[r2SCAN meta-GGA] Y2Ir4GaGe3 (P-4m2), neutral vacant Y site (VY), 30-atom cell: DOS within ~0.4 eV of E_F = 0.430 states/eV per atom
[HISS] Ag5Al3 (I4mm), Li-on-Ag substitution (LiAg) (site 2 of 4), 10% Li: DOS within ~0.4 eV of E_F = 0.187 states/eV per atom
[HSE06 hybrid DFT] Zr2Mo3Si4 (P21/c), neutral Zr vacancy, 36-atom cell: DOS within ~0.4 eV of E_F = 0.409 states/eV per atom
[GGA-PBEsol] rutile iridium oxide, Cd-on-Ir substitution (CdIr), 1 in 8: DOS within ~0.4 eV of E_F = 0.523 states/eV per atom
[TM] SnS (Amm2), Al substituting for Sn (4-fold site), 4.17% Al: DOS within ~0.4 eV of E_F = 0.127 states/eV per atom
[r2SCAN meta-GGA] FeNbGe2 (P4/nmm): DOS within ~0.4 eV of E_F = 0.372 states/eV per atom, near-E_F spin polarization = -34.00 %, largest local magnetic moment (spin contribution) = 2.873 μB
[r2SCAN meta-GGA] La5Ru2Au (Fmmm), neutral vacant Au site (VAu), 32-atom cell: DOS within ~0.4 eV of E_F = 0.891 states/eV per atom
[TM] Co2FeAl (Fm-3m), Li substituting for Co, 6.25% Li: DOS within ~0.4 eV of E_F = 0.343 states/eV per atom, near-E_F spin polarization = 23.75 %, M_tot per cell = 38.01 μB, largest local magnetic moment (spin contribution) = 2.737 μB